DFT results

- SnBaSb2 (I-42d, No. 122), temperature: 300, bands: hse06: Boltzmann transport at a constant relaxation time (r2SCAN's bands fitted to HSE06's, with spin-orbit coupling) undoped Seebeck coefficient at room temperature -21 μV/K